{"formula": "SrPbTi2O6", "sg": "Imm2", "xc": "LDA+U", "remark": "doubtful", "directional harmonic mean hole mass ⟨1/m_h*⟩⁻¹ [m₀]": 1.379}
{"formula": "ZrNb2N3", "sg": "I4/mmm, tetragonal", "xc": "rev-vdW-DF2", "mean density of states in a window of roughly ±0.2 eV centred on E_F [states/eV per atom]": 0.382}
{"formula": "Sr2ZrTiO6", "sg": "I4/m", "xc": "DFT (PBEsol)", "density [g/cm^3]": 5.340, "⟨d_NN⟩ [angstrom]": 2.099, "lattice parameter a [angstrom]": 5.619}
{"formula": "Ti4AlN5", "sg": "R-3m, rhombohedral", "case": "lattice fixed to that of Sc4AlN5", "xc": "optB88-vdW", "mean density of states in a window of roughly ±0.2 eV centred on E_F [states/eV per atom]": 0.400}
{"formula": "Li4Fe3NiO8", "sg": "R-3m, rhombohedral", "case": "(0001) plane strained biaxially by -3.6%", "xc": "WC", "net magnetic moment μ [μ_B/atom]": 0.32}
{"formula": "ScGaN2", "sg": "P4/mmm, tetragonal", "case": "-0.8% uniaxial deformation along [110]", "xc": "PET-MAD-S 1.6+D3(BJ) (machine-learned potential)", "mean atomic volume [Å³/atom]": 10.3}
{"formula": "HfWNb2O8", "sg": "Cmm2", "xc": "PET-OMat-S (machine-learned potential)", "B_0 [GPa]": 203}
{"formula": "IrBr3", "case": "sheet", "xc": "DFT (PBEsol)", "CBM depth below vacuum [eV]": 3.87}
{"formula": "PtPdNi2Si4", "sg": "Pm, monoclinic", "xc": "MACE-MPA-0 (machine-learned potential)", "mean atomic volume [Å³/atom]": 13.6}
{"formula": "HfTi2VO8", "sg": "Pm, monoclinic", "xc": "DFT (PBEsol)", "ΔE_f [eV/atom]": -2.99}
{"formula": "WCoAs", "sg": "P4/nmm", "xc": "PET-OMat-S (machine-learned potential)", "lowest Γ-point phonon frequency excluding acoustic modes (imaginary reported as negative) [cm⁻¹]": 99.62}
{"formula": "MgCr2Nb2O9", "sg": "Cmc21", "xc": "PBE+U", "lattice parameter a [angstrom]": 23.95, "lattice parameter b [angstrom]": 5.308, "unit cell dimension c [angstrom]": 5.408}
{"formula": "Fe13Mn3", "sg": "P4/mmm, tetragonal", "case": "(001) plane strained biaxially by +0.75%", "xc": "DFT (PBEsol)", "lattice parameter a [angstrom]": 5.619, "unit cell dimension c [angstrom]": 5.486, "density [g/cm^3]": 8.539, "⟨d_NN⟩ [angstrom]": 2.410, "shortest Fe–X distance (X in the first shell) [angstrom]": 2.407, "longest Fe bond length in the first coordination shell [angstrom]": 2.421}
{"formula": "SrAl2Si2", "sg": "P-3m1", "xc": "r2SCAN meta-GGA", "mean atomic volume [Å³/atom]": 22.7}
{"formula": "TaS2", "case": "nanosheet", "xc": "DFT-LDA", "mean density of states in a window of roughly ±0.2 eV centred on E_F [states/eV per atom]": 0.697}
{"formula": "BiSbIBr5", "case": "sheet", "xc": "DFT (PBE)", "lattice parameter a [angstrom]": 7.301, "lattice parameter b [angstrom]": 7.406, "⟨d_NN⟩ [angstrom]": 2.876, "thickness between the outermost atoms [angstrom]": 3.553, "shortest Sb–X distance (X in the first shell) [angstrom]": 2.819, "longest Sb bond length in the first coordination shell [angstrom]": 3.049}
{"formula": "Cd5S4Se", "sg": "Cm, monoclinic", "xc": "PET-OMAD-S (machine-learned potential)", "B_0 [GPa]": 59}
{"formula": "Sn4GeSi7", "sg": "Cm", "case": "+2% uniaxial strain along [010], other dimensions held", "xc": "r2SCAN+rVV10", "mean density of states in a window of roughly ±0.4 eV centred on E_F [states/eV per atom]": 0.089}
{"formula": "IrO2", "sg": "P42/mnm, tetragonal", "case": "+2% uniaxial deformation along [001], cell otherwise fixed", "xc": "WC", "mean density of states in a window of roughly ±0.2 eV centred on E_F [states/eV per atom]": 0.492}
{"formula": "MoFeSn", "sg": "P63/mmc, hexagonal", "xc": "WC", "mean density of states in a window of roughly ±0.2 eV centred on E_F [states/eV per atom]": 0.865, "maximum atom-resolved spin moment [μB]": 1.932}
{"formula": "Mg2Cd2Se3Te", "sg": "P3m1, trigonal", "xc": "DFT (PBE)", "remark": "doubtful", "average ε_∞": 6.173}
{"formula": "La2O3", "sg": "P-3m1, trigonal", "case": "+2.4% biaxial strain in (10-10), no Poisson relaxation", "xc": "HSE06@PBE", "theoretical energy gap [eV]": 5.67, "expt.": "unstrained La2O3 (P-3m1): band gap = 6.0 eV"}
{"formula": "CdI2-type HfSe2", "xc": "DFT-LDA", "mean atomic volume [Å³/atom]": 23.3}
{"formula": "MnO", "sg": "R-3m", "case": "-1% biaxial strain in the (0001) plane", "xc": "rigid-ion Morse (force field)", "remark": "doubtful", "E_strained − E_unstrained [meV per atom]": 1.775, "mean biaxial stress (tension positive) [GPa]": -2.636}
{"formula": "AgBSn", "sg": "P63/mmc, hexagonal", "xc": "DFT (PBEsol)", "ΔE_f [eV/atom]": 0.78}
{"formula": "ZnAl7", "sg": "R-3m, rhombohedral", "xc": "DFT-LDA", "mean atomic volume [Å³/atom]": 15.5}
{"formula": "Cs3Bi", "sg": "Fm-3m", "case": "at 2 GPa", "xc": "DFT (PBE)", "theoretical E_g (direct) [eV]": 1.108}
{"formula": "InSb", "sg": "P4/mmm, tetragonal", "case": "lattice fixed to that of BiSb", "xc": "DFT (PBE)", "remark": "doubtful", "mean Fermi velocity ⟨v_F⟩ [10⁵ m/s]": 9.611}
{"formula": "As4Se4BrClI2", "case": "nanosheet, ε = +2.25% along the shortest lattice translation, zero transverse strain", "xc": "HSEsol", "valence band maximum below the vacuum level [eV]": 5.94}
{"formula": "Ta2CoCuSn2", "sg": "P3m1, trigonal", "xc": "DFT (PBE)", "mean density of states in a window of roughly ±0.2 eV centred on E_F [states/eV per atom]": 0.722}
{"formula": "Au2AsPO8", "sg": "C2, monoclinic", "xc": "SevenNet-l3i5 (machine-learned potential)", "remark": "without LO-TO splitting", "highest optical phonon frequency at Γ [cm⁻¹]": 952}
{"formula": "CaMg", "sg": "R-3m", "case": "C2/m order", "xc": "DFT (PBE)", "theoretical energy gap [eV]": 0.00}